First-principles data

DFT-PBEsol run on periodic stack of TiO2 and ZrO2 (001) layers sharing one rutile lattice, 2 cation layers alternating with 2, unstressed I-4 phase, parent rutile axes with a ≤ b, single-domain state at 0 K, strain held fixed (remark: the same calculation in r2SCAN+rVV10 missed its lab check; undoped rutile TiO2 comes out much too soft) finished: εr (E ⊥ layers, between ±1 MV/cm) = 63.2, field-induced out-of-plane polarization at 1 MV/cm = 5.51 μC/cm², dielectric energy density under a field of 1 MV/cm applied normal to the layers = 2.74 J/cm³
DFT (r2SCAN) run on cubic Si in Fd-3m, cleavage along a (111) plane decorated with H interstitials, H coverage 3.9 atoms nm⁻² or 1 per 2 primitive 1×1 cells, no net cell charge, cleavage through a 2.36 Å interlayer gap finished: max. atomic magnetic moment (rigid opening displacement δ = 0.45 Å) = 0.16 μ_B, max. atomic magnetic moment (rigid opening displacement δ = 0.65 Å) = 0.20 μ_B, max. atomic magnetic moment (rigid opening displacement δ = 0.9 Å) = 0.22 μ_B, max. atomic magnetic moment (rigid opening displacement δ = 1.4 Å) = 0.22 μ_B, max. atomic magnetic moment (rigid opening displacement δ = 2.2 Å) = 0.25 μ_B, maximum atomic moment m_max in the large-separation limit of rigid cleavage = 0.26 μ_B
hybrid DFT (HSE06) run on beta-Ga2O3 in C2/m, Ga monovacancy, S = 1/2 center of charge -2 and roughly Cs symmetry, on the Ga site coordinated by 4 O at 1.84 Å on average (remark: the state is in doubt) finished: total spin population on the Ga atoms = -0.02 electrons, total spin population on the O atoms = 1.02 electrons
HSE06 + Boltzmann transport with a constant mean free path run on rhombohedral La2TeI2 in R-3m, r2SCAN lattice parameters and atomic positions (remark: not checked against measurements; without dispersion, so weakly bound layers or chains may lie too far apart) finished: orbital magnetoresistance with the field perpendicular to the current (three-axis average, field × mean free path = 100 T nm) = 2.5 %, orbital magnetoresistance with the field perpendicular to the current (three-axis average, field × mean free path = 1000 T nm) = 93 %, longitudinal orbital magnetoresistance Δρ/ρ at Bℓ = 100 T nm, averaged over three axes = 4.0 %, longitudinal orbital magnetoresistance Δρ/ρ at Bℓ = 1000 T nm, averaged over three axes = 120 %
B3LYP-D4/C-PCM run on the third transition state in the aqueous cleavage of the Ti-O bond of Ti(OH)3-OSi(OH)3 (a cluster model of a silicate of Ti) by F⁻, 3 further explicit waters, etchant at 1 mol/L, a path on which the metal first binds the new group; at this point: Ti-O breaks finished: Ti-O bond distance (bond to the leaving group) = 2.826 angstrom, abs(ν_imag) = 67 1/cm
HSE06-D3(BJ)//r2SCAN+rVV10 run on otherwise H-passivated Ge(001) 2×1 strained −3.0% in plane, reaction B2H6(g) → BH3* + BH3(g) (dissociative adsorption) at the two atoms of one dimer (bare Ge and bare Ge), surface cell area 2.41 nm² (remark: r2SCAN+rVV10 missed its lab check on barriers; a lower path may exist; no saddle was found) finished: forward reaction barrier from the adsorbed state = 1.47 eV, overall activation energy, largest rise from any state to a later one, with desorption included = 1.47 eV
ωB97X-D3(BJ) run on reaction AlH(CH3)2(g) + SiH4(g) → Al(SiH3)(CH3)2(g) + H2(g) finished: S(products) − S(reactants) at 298 K and 1 bar = -6.1 J/(mol K), ΔZPE of reaction = -8.8 kJ/mol
DFT (r2SCAN) run on cubic Cu in Fm-3m, relaxed [111] tensile loading at a fixed hydrostatic pressure of 8 GPa, with the pressurized crystal as the stress and strain reference finished: spacing of the Cu-Cu neighbours stretched most by the load at 0% strain in tension = 2.490 angstrom, spacing of the Cu-Cu neighbours stretched most by the load at 1% strain in tension = 2.504 angstrom, spacing of the Cu-Cu neighbours stretched most by the load at 2.5% strain in tension = 2.527 angstrom, spacing of the Cu-Cu neighbours stretched most by the load at 5% strain in tension = 2.565 angstrom, spacing of the Cu-Cu neighbours stretched most by the load at 7.5% strain in tension = 2.604 angstrom, spacing of the Cu-Cu neighbours stretched most by the load at 10% strain in tension = 2.644 angstrom
HISS run on N2 interstitial in amorphous InGaZnO4 with a low mass density of 5.53 g cm⁻³, vs. gas-phase N2, Fermi level set to the CB edge, site by a void, relaxed structure for q = 0: N2 molecule, zero metal coordination on each N (remark: a learned potential made the glass; not checked against measurements; without dispersion; one site in one model; includes a lasting rearrangement of the glass) finished: defect formation energy, q = 0 = 0.57 eV
B3LYP-D4/C-PCM run on intermediate in the aqueous oxidation of the Si-H bond of SiH2(SiH3)-H (a cluster model of silicon) by HO2⁻, 3 further explicit waters, etchant at 1 mol/L, multistep oxidation; at this point: adduct finished: Si-H bond distance (bond to the leaving group) = 1.499 angstrom, d(Si–O) of the new bond = 1.997 angstrom, angle subtended at the central atom by the added group and the leaving group = 80 deg
RPBE//rev-vdW-DF2 run on OH adsorbed on W(110) (remark: the same calculation in rev-vdW-DF2 missed its lab check) finished: formation energy relative to H2O(g) and H2(g) = -0.78 eV
DFT (r2SCAN) run on layered hexagonal (held flat) Al0.75Sc0.25N with In on 12.5% of the cation sites, stress-free, one quasi-random Al30Sc12In6N48 cell (remark: not checked against measurements) finished: a-axis lattice parameter = 3.452 angstrom, unit-cell parameter c = 4.364 angstrom
ωB97M-V//ωB97X-D3(BJ) run on gas-phase dissociative ionization e⁻ + ZnEtI → ZnI⁺ + C2H5 + 2 e⁻ (remark: not checked against measurements) finished: reaction threshold energy from thermochemistry at 0 K = 11.10 eV
optB86b-vdW on r2SCAN geometries run on cubic TiC in Fm-3m, Pt at the Ti position (remark: not checked against measurements) finished: defect formation energy of dissolved Pt, chemical potentials fixed by bulk Pt and bulk Ti = 4.61 eV
ωB97M-V//ωB97X-D3(BJ) run on gaseous CoF(NH2), name: amidofluorocobalt (remark: a ground state's spin is unsure) finished: positive-ion energy change on relaxing from the neutral's geometry = -0.14 eV
optB88-vdW//rev-vdW-DF2 run on adlayer of MeCp on Al/Sc-terminated Al3Sc(111), 1.16 nm² surface supercell (remark: not checked against measurements; the surface itself rearranges) finished: ΔEf per adsorbate at 3.4 nm^-2 vs. CH4(g) and H2(g), mean = 5.32 eV
DFT (r2SCAN) run on wz-AlN:Be,Zr with 4.17% Be and 4.17% Zr as percentages of all cation sites, unstressed single-domain crystal, disorder represented by a single Al44Be2Zr2N48 quasirandom cell (remark: the same calculation in r2SCAN+rVV10 missed its lab check) finished: piezoelectric coefficient d33 = 6.1 pm/V, piezoelectric coefficient d31 = -2.4 pm/V, piezoelectric coefficient d15 = -2.4 pm/V, thin-film piezoelectric coefficient d33,f along c, substrate-clamped = 4.56 pm/V
transition-state theory on rev-vdW-DF2//r2SCAN+rVV10 run on amorphous Al2O3 with 7.2 OH per nm², reaction Mo(MeCp)(CO)2(NO) → Mo(MeCp)(CO)(NO)* + CO (Mo(MeCp)(CO)2(NO) = dicarbonyl(methylcyclopentadienyl)(nitrosyl)molybdenum) at a full inhibitor layer of bis(dimethylamino)dimethylsilane (bound by SiMe2(NMe2)2 + H* → SiC4H12N* + C2H7N; 1.8 per nm²), 1.11 nm² cell, gas at 10 Pa (remark: not checked against measurements; an unconfirmed saddle; one patch of a glass that a learned potential made; the slab has a lower form; with estimated vibrations) finished: log10 of net reaction events per site per second at 150 °C, disregarding competing reactions = -22.9, log10 of net reaction events per site per second at 250 °C, disregarding competing reactions = -19.1, log10 of net reaction events per site per second at 350 °C, disregarding competing reactions = -16.4
B3LYP-D4/C-PCM with 12 explicit outer waters run on [Ni(CH2N5)2(H2O)4] in aqueous solution, octahedral, triplet, ligand bound by 2 ring N; ligand, in any protonation state: 5-aminotetrazolate finished: mean length of the bonds between Ni and the ligand's endocyclic N = 2.076 angstrom, average Ni–O distance to the coordinated water molecules = 2.133 angstrom, number of hydrogen bonds accepted from the solute by outer-shell water molecules = 8, no. of H-bonds accepted from outer H₂O = 9
RPBE on r2SCAN+rVV10 geometries run on one Ni atom on free-standing monolayer 1H-MoS2 with two S vacancies, one in each face and as close as they can be (remark: the same calculation in r2SCAN+rVV10 missed its lab check; the top is a crossing of two electronic states) finished: transition-state energy relative to the isolated atom, for passage through the sheet = -0.87 eV, energy relative to an adatom on the pristine sheet at the transition state for passing through = 1.78 eV
DFT (r2SCAN) run on amorphous indium gallium zinc oxide with an atomic ratio of In:Ga:Zn = 4:1:1, In atom (bonded to 6 O; 2.77 Å from the defect) at interstitial H (charge -1; as a hydroxyl; nearest metals Zn at 2.3 Å, In at 2.5 Å, In at 2.6 Å, In at 2.6 Å and In at 2.8 Å) (remark: not checked against measurements; a learned potential made the glass; it may ionize in a larger cell; metals trap two of the electrons, and in HSE06 such forms are almost never as stable as charge +1; without the cell's charged background, about 0.2 eV higher per unit of positive charge; with the core hole its sign may differ) finished: In 1s binding energy shift without final-state effects, relative to the In average in the defect-free film = -0.01 eV, ΔEB(In 1s, initial state) with respect to the same site in the defect-free cell = 0.37 eV
CCSD(T)//PBE0-D3(BJ) run on gas-phase reaction BF3(OMe2) → BF3 + Me2O finished: bond dissociation enthalpy at 298 K = 60.6 kJ/mol
HSE06 on r2SCAN geometries run on amorphous In-Ga-Zn oxide (In:Ga:Zn = 5:1:3), Zn atom (bonded to 4 O at 1.92 to 1.99 Å), defect-free, quenched sample 1 (remark: such values missed their lab check; a learned potential made the glass) finished: C_Q(⁶⁷Zn) = -19.8 MHz
PBE0-D3(BJ) on r2SCAN+rVV10 geometries run on CH2-bridged OSG (SiCOH) with CH2 at 25% of the bridging sites (modeled as Si32C16O48H32), one Ar atom, site of lowest insertion energy in one supercell, nearest atom of the unperturbed glass 2.8 Å from its center, tightest contact Ar–H 2.83 Å (remark: not checked against measurements; the glass is a bond-switching model) finished: solution energy (relative to the free gas, negative if bound) = -0.24 eV